When MgCd2SeTe2 (P3m1) (-2.4% uniaxial strain along [1-100]) is calculated with WC, the computed Eg^dir is 0.696 eV.